With DD-r2SCAN, we obtain for Pb on Hf's site in monoclinic HfO2 (space group P21/c) (net spin 1 μB at charge +1 and 0 μB at charge 0) (remark: from an extrapolated curve; such values missed their lab check) a Franck–Condon energy E$_{FC}$ in final charge state +1, from the ground-state geometry of initial charge state 0 of 1.15 eV and a Huang-Rhys parameter for charge state +1, from the relaxed geometry of charge state 0 of 37.